First-principles data

Calculations on Be on Ga's site at the antiphase boundary on (110) in GaSb [F-43m] (charge -1) with r2SCAN (VASP) yield a Bader charge of Be at the site nearest the fault plane of 1.4 e, a minimum Be–Ga separation for the site nearest the fault plane of 2.275 Å, a Be off-site displacement (site nearest the fault plane) of 0.14 Å, a Bader charge of Be far from the fault of 1.4 e, a distance from Be to its nearest Sb neighbor in the bulk-like region far from the fault of 2.484 Å and a Be off-site displacement (far from the fault plane) of 0.01 Å.

With DFT (r2SCAN), we obtain for Ga-site Be at the (111) ISF in GaN [F-43m, cubic] (net charge -1 e) a Bader charge of Be at the site nearest the fault plane of 1.73 e, a dNN(Be), site closest to fault plane of 1.828 Å, a Bader charge of Be far from the fault of 1.73 e and a dNN(Be) far from the fault of 1.827 Å.

With DFT (r2SCAN), we obtain for a beryllium–oxygen divacancy (V_Be–V_O) in wurtzite BeO [P63mc, hexagonal] (net charge -2 e) (remark: leaves out electrons in basins with no nucleus) a Be QTAIM charge (single atom, 1.9 Å from the defect centre, lower-valued of 2 site types there) of 1.35 e, a mean net Bader charge of 2 beryllium atoms located 1.9 Å from the center of the defect (algebraically higher of 2 site types there) of 1.52 e, a mean Bader charge per atom for 3 O atoms lying 2.2 Å from the defect center of -1.69 e, a mean Bader charge per atom for 6 Be atoms lying 2.8 Å from the defect center of 1.72 e, a mean Bader charge per atom for 3 Be atoms lying 3.3 Å from the defect center of 1.72 e and a Bader partial charge q on one beryllium atom lying 3.5 Å from the defect center of 1.72 e.

Calculations on beryllium on an aluminum site at a coherent twin boundary (CTB) on (111) in Al [Fm-3m, cubic] with r2SCAN (VASP) yield a Bader charge of Be at the site nearest the fault plane of 0.3 e, a minimum Be–Al separation for the site nearest the fault plane of 2.774 Å, a Be off-site displacement (site nearest the fault plane) of 0.00 Å, a Bader charge of Be far from the fault of 0.4 e, a distance from Be to its nearest Al neighbor in the bulk-like region far from the fault of 2.765 Å and a Be off-site displacement (far from the fault plane) of 0.00 Å.

With DFT (r2SCAN), we obtain for Ir-site Be at the (111) ISF in Ir [Fm-3m, cubic] a Bader charge of Be at the site nearest the fault plane of 1.63 e, a dNN(Be), site closest to fault plane of 2.658 Å, a Bader charge of Be far from the fault of 1.63 e, a dNN(Be) far from the fault of 2.679 Å and a defect relaxation volume away from the fault, in the bulk-like region of -3.7 Å³.

With DFT (r2SCAN), we obtain for beryllium on a zinc site at a coherent twin boundary (CTB) on (111) in SeZn [F-43m, cubic] (twinned by rotation, not reflection, net charge 0) a Bader charge of Be at the site nearest the fault plane of 1.64 e, a dNN(Be), site closest to fault plane of 2.287 Å, a Bader charge of Be far from the fault of 1.64 e, a dNN(Be) far from the fault of 2.285 Å and a defect relaxation volume away from the fault, in the bulk-like region of -12.2 Å³.